| compound | space group | case | method | result | expt. |
|---|---|---|---|---|---|
| MnZn5In11AlSn6Sb24 | P1 | - | r2SCAN | shear modulus 24 GPa; E 61 GPa | - |
| wurtzite gallium arsenide | P63mc | - | r2SCAN | heat of formation -0.44 eV atom⁻¹ | GaAs (F-43m): formation enthalpy -17 kcal/mol (298 K) |
| LiAl7V5S16 | P1 | - | HSE06 | calculated lowest direct bandgap 2.66 eV | - |
| NaB13C2 | Imma | - | r2SCAN | mass per unit volume 2.50 g/cm3; ΔE vs. competing phases -55 meV per atom; cohesive energy Ec 6.24 eV atom⁻¹ | - |
| Ca2Mg2SeS3 | P2/c | - | r2SCAN | heat of formation -1.99 eV atom⁻¹ | - |
| Ba3PO2N2F | C2/c | - | r2SCAN | mass per unit volume 5.65 g/cm3; ΔE vs. competing phases -1 meV per atom; cohesive energy Ec 5.24 eV atom⁻¹ | - |
| TiMoB3 | Cmcm | (170) surface | r2SCAN | work function 4.60 eV | - |
| SrAs | P-62m | - | r2SCAN | heat of formation -1.29 eV atom⁻¹ | - |
| cobalt(II) telluride | P-3m1 | - | r2SCAN | cell volume per atom 24.8 Å³/atom | - |
| TaNb38O40 | P1 | - | r2SCAN | mass per unit volume 7.37 g/cm3; ΔE vs. competing phases 29 meV per atom; cohesive energy Ec 6.85 eV atom⁻¹; electronic density of states at the Fermi level N(EF) 0.38 per eV per atom | - |
| Au7SnRuSb7F48 | P1 | - | r2SCAN+rVV10 | shear modulus 7 GPa; E 20 GPa | - |
| SrPu2O4 | Pnma | - | r2SCAN | mass per unit volume 9.74 g/cm3; ΔE vs. competing phases 27 meV per atom; cohesive energy Ec 6.08 eV atom⁻¹ | - |